Crystal; Space group; Case; Theory; Remark; Result
orthorhombic HfNAt; Pmmn; 2D sheet, 2-layer slab; SCAN+rVV10; -; mean electron effective mass 0.26 electron masses
monoclinic Ni2Pd2Pt4Fe2CoMn; Pm; -; LDA; -; net magnetic moment 1.09 μB per atom
Bi3AsS3; P21/m; (010) surface, 8.2 Å film; r2SCAN+D3(BJ); -; surface energy 0.41 J/m²
tetragonal GaNbZr; I4/mmm; (100)-oriented surface, film 3.8 angstroms in thickness; r2SCAN; -; surface energy 2.16 J/m²
β-AuTi3; Pm-3n; zinc atom occupying a titanium lattice site (ZnTi), sublattice concentration 1/24; PBEsol; -; substitution energy 0.79 eV
Ta2V3Ni; R-3m; neutral Ta-on-Ni antisite, 24-atom cell, from the pure elements; PBEsol; -; formation energy 0.76 eV
TaMo3Se8; Pm; -; HSE06+D3(BJ); -; formation energy -0.80 eV per atom
orthorhombic SeS; P212121; chlorine atom occupying a selenium lattice site (ClSe) (site 2 of 2), sublattice concentration 1/16; LDA; doubtful: it includes the strain energy of another functional's geometry; substitution energy 0.19 eV
orthorhombic In7As5Sb2; Immm; neutral vacant antimony site (VSb), 28-atom host supercell; vdW-DF2; -; density of states within about 0.4 eV of the Fermi level 0.465 states/eV per atom
hexagonal In3CuIr2Mg3; P-62m; calcium atom occupying a magnesium lattice site (CaMg), sublattice concentration 1/9; PBEsol; -; density of states within about 0.4 eV of the Fermi level 0.416 states/eV per atom
tetragonal Al4Ag4Cu; I4/mmm; -; BEEF-vdW; doubtful: it includes the strain energy of another functional's geometry; energy of mixing from Cu5Al4 and Ag5Al4 in the I4/mmm structure 38.00 meV/atom
tetragonal MnCrVTi; P4mm; (110)-oriented surface, film 10.2 angstroms in thickness; r2SCAN; doubtful: the cells may be in different spin or electronic states, so their differences needn't come from the stated change; work function 4.62 eV
orthorhombic CuLa2O4; -; hafnium atom occupying a copper lattice site (HfCu), sublattice concentration 1/4; HSE06; -; density of states within about 0.4 eV of the Fermi level 0.088 states/eV per atom
orthorhombic ordered Mg0.2Hg0.4Zn0.4Te; Imm2; (100)-oriented surface, film 6.7 angstroms in thickness; PBEsol; -; surface energy 0.28 J/m²
rhombohedral Sc2GeSe4; R3m; neutral vacant scandium site (VSc) (site 2 of 2), 28-atom host supercell; N12; -; "computed widest gap near the Fermi level 0.226 eV; computed gap between filled and empty levels 0.000 eV"
SmRh; Pm-3m; -; BEEF-vdW; -; "density of states within about 0.2 eV of the Fermi level 5.497 states/eV per atom; mean Fermi velocity 0.914 10⁵ m/s; spin polarisation near the Fermi level 90.27 %; largest spin moment on one atom 5.430 μB"
monoclinic PbBa4At4; C2/m; (110)-oriented surface, film 9.6 angstroms in thickness; N12-SX; doubtful: it includes the strain energy of another functional's geometry; surface energy 0.34 J/m²
Pt2Si3; P63/mmc; Fe substituting for Si (6-fold site), 4.17% Fe; r2SCAN; -; "density of states within about 0.4 eV of the Fermi level 0.261 states/eV per atom; spin polarisation near the Fermi level 2.12 %; net spin moment of the cell 3.348 μB; largest spin moment on one atom 3.339 μB"
hexagonal BiCuCa; P63mc; tellurium atom occupying a bismuth lattice site (TeBi), sublattice concentration 1/8; HSE06; -; density of states within about 0.4 eV of the Fermi level 0.222 states/eV per atom
MoVS3Se; Pmm2; neutral S-on-Se antisite, 24-atom cell, from the pure elements; r2SCAN+D3(BJ); -; formation energy -0.50 eV
stannite CdAg2GeSe4; -; mercury atom occupying a silver lattice site (HgAg), sublattice concentration 1/8; r2SCAN; -; "lattice constant a 5.944 Å; lattice constant c 12.16 Å; mean distance from the doped site to its 4 nearest neighbours 2.691 Å; change in volume per atom 1.544 %"
tetragonal ordered Mg0.25Cd0.5Zn0.25S; I-4; neutral zinc antisite on the magnesium site (ZnMg), 32-atom supercell, referenced to the pure elements; N12; -; formation energy 0.98 eV
FeCoNi3; Cm; -; PBEsol; -; "density of states within about 0.4 eV of the Fermi level 1.065 states/eV per atom; spin polarisation near the Fermi level -58.47 %; shear modulus (Hill average) 108.8 GPa; Young's modulus (Hill average) 281.2 GPa; highest zone-centre vibration of the computed cell 275.9 cm⁻¹; largest spin moment on one atom 2.658 μB"
tetragonal PtRh2Ru; I4/mmm; (100)-oriented surface, film 9.5 angstroms in thickness; PET-OMat-S (machine-learned potential); -; surface energy 2.51 J/m²